DFT-r2SCAN predicts that an O atom (bonded to 2 In and 1 Ga; 3.05 Å from the defect) at an O vacancy holding one H (charge +1; as H on metal; the missing O was bonded to 3 In and 1 Ga; nearest metals Ga at 1.8 Å, In at 2.3 Å, In at 2.4 Å, In at 2.8 Å and In at 3.7 Å) in amorphous ternary oxide containing indium and gallium in a mole ratio of 3 to 1 (remark: such values missed their lab check; a learned potential made the glass) has a nuclear quadrupole coupling constant C_Q of ¹⁷O of 4.81 MHz and an asymmetry parameter of the nuclear quadrupole interaction of 0.80. PBEsol + Boltzmann transport with a constant relaxation time gives tetragonal Mo$_{5}$Si$_{3}$ [I4/mcm] (r2SCAN structure) (remark: the same calculation in r2SCAN missed its lab check on Hall coefficients for a constant mean free path) a normal Hall coefficient at 295 K (low field along a, negative for n-type conduction) of -1.32 ×10⁻¹⁰ m³/C, an ordinary Hall coefficient R$_{0}$ in the low-field limit (T = 295 K, H ∥ c, negative for electrons) of 1.53 ×10⁻¹⁰ m³/C and a direction-averaged ordinary low-field Hall coefficient R$_{H}$ at 295 K (negative for electrons) of -0.371 ×10⁻¹⁰ m³/C. RPBE + defect scattering theory gives a native silicon interstitial in W$_{5}$Si$_{3}$ [I4/mcm] (remark: not checked against measurements; spin-orbit coupling would change it; another form has nearly the same energy) a direction-averaged residual resistivity per atomic percent in the dilute limit of 92.3 μΩ cm per at.%. PBE0-D3(BJ)//ωB97X-D3(BJ) predicts that the gas-phase dissociative ionization e⁻ + benzotriazole → C6H4N3⁺ (SMILES c1ccc2c(c1)[N]N=N2) + H + 2 e⁻ (remark: a ground state's spin is unsure) has a thermochemical threshold at 0 K of 13.66 eV.